Simulation summary

| Formula | Space group | Case | Functional | Remark | Result |
|---|---|---|---|---|---|
| Sc2GeS | R-3m | - | PET-MAD-S 1.6 (machine-learned potential) | without LO-TO splitting | highest zone-center phonon frequency 283 cm-1 |
| cubic MnTiBa2O6 | Fm-3m | - | HSE06 | not the ground state | largest spin moment on one atom 2.759 μB |
| rhombohedral SnGe7 | R3 | - | r2SCAN | - | density of states within about 0.2 eV of the Fermi level 0.203 states/eV per atom |
| cubic Au7Pd | Fm-3m | - | PET-OMAD-S (machine-learned potential) | - | lowest optical phonon at the zone centre (negative if imaginary) 64.99 cm⁻¹ |
| BiSb3O8 | C2 | - | MACE-MPA-0 (machine-learned potential) | - | volume 14 Å³/atom |
| rhombohedral In4MgAs4Se | R3m | - | HSE06 | - | formation energy -0.5 eV/atom |
| orthorhombic CuAuRhY | Pmmm | - | vdW-DF3-opt2 | - | density of states within about 0.2 eV of the Fermi level 0.132 states/eV per atom |
| cubic AuLaNaP | F-43m | - | PET-OMat-S (machine-learned potential) | - | lowest optical phonon at the zone centre (negative if imaginary) 81.13 cm⁻¹; mean lattice thermal conductivity at 300 K 1.061 W/(m K); mean lattice thermal conductivity at 300 K with a single isotope of each element 1.061 W/(m K) |
| triclinic SnZn2SiSb3P | P1 | - | HSE06 | - | volume 27 Å³/atom |
| tetragonal V2HfTa3C6 | P4mm | - | PET-OMat-S (machine-learned potential) | - | formation energy -0.6 eV/atom |
| tetragonal BiYO4 | I4_1/amd | - | PBEsol | doubtful | mean electronic relative permittivity 5.815; long-wavelength refractive index (mean over directions) 2.412 |
| triclinic GeB2ZrS3O3 | P1 | - | HSE06 | without LO-TO splitting | highest zone-center phonon frequency 1333 cm-1 |
| orthorhombic PdWNbZr | Immm | uniaxial strain ∥ [010]: +1% | r2SCAN | without LO-TO splitting | highest zone-center phonon frequency 244 cm-1 |
| monoclinic CdZnBe2Se4 | Pc | - | HSE06 | - | calculated smallest direct gap 3.187 eV |
| monoclinic Ga4B2N4AsP | Cm | - | HSEsol | - | calculated smallest direct gap 1.927 eV |
| orthorhombic CdZnTe2 | Pmn2_1 | - | PBEsol | doubtful | mean electronic relative permittivity 9.205; long-wavelength refractive index (mean over directions) 3.034 |
| rhombohedral Bi2CdK4 | R-3m | - | PBEsol | - | mean electron effective mass 0.17 m_e |
| trigonal Be2CaAs2 | P-3m1 | - | PBEsol | - | formation energy -0.6 eV/atom |
| tetragonal GaW2P | P4mm | - | PBEsol | - | bulk modulus 193 GPa |
| tetragonal InAg2Ni | I4/mmm | - | r2SCAN | - | calculated band gap 0.0 eV |
| Rh2ZnAl | Fm-3m | +1% uniaxial strain along [001] | SOGGA11 | - | lowest optical phonon at the zone centre (negative if imaginary) 172.8 cm⁻¹ |
| orthorhombic AlGa4As2Sb3 | Imm2 | - | PET-OMat-S (machine-learned potential) | - | shear modulus (Hill average) 31.62 GPa; Young's modulus (Hill average) 78.27 GPa; Poisson's ratio (Hill average) 0.238; Vickers hardness (empirical estimate) 4.774 GPa; longitudinal speed of sound in a polycrystal 4.298 km/s; transverse speed of sound in a polycrystal 2.521 km/s |
| tetragonal Bi2Mg2RbCs | P4mm | - | HSE06 | - | highest zone-centre vibration of the computed cell 243.1 cm⁻¹; energy of mixing from CsMgBi and RbMgBi in the P4/nmm structure 2.802 meV/atom |
| tetragonal Ga5CuZr | P4/mmm | - | PBEsol | - | lowest optical phonon at the zone centre (negative if imaginary) 72.88 cm⁻¹; resistivity from phonons at 300 K (in the basal plane) 30.37 μΩ cm; resistivity from phonons at 300 K (along c) 36.81 μΩ cm; electron-phonon coupling constant λ 0.930; electrons' mean free path at 300 K 3.792 nm |